Computed values

Crystal; Space group; Functional; Remark; Formation energy [eV per atom]
TaNbBi2; Cm; GGA-PBEsol; -; 0.38
MoHfCN; R3m; SCAN; doubtful: it includes the strain energy of another functional's geometry; -0.86
YLaB8C4; I4/mmm; PET-OMat-S (machine-learned potential); -; 0.03
AgHgPd2; C2/m; PET-OMat-S (machine-learned potential); -; -0.08
ZnMg4Se5; C2/m; GGA-PBE; -; -1.06
TaWSiN; Pmm2; GGA-PBE; -; -0.18
MgCdZn4O6; P2/m; MACE-MPA-0 (machine-learned potential); -; -1.58
Ba2FeNbO6; P4/mmm; GGA-PBEsol; -; -2.60